DFT results

ScIr2B2 (I4/mmm) by r2SCAN -> heat of formation -0.77 eV atom⁻¹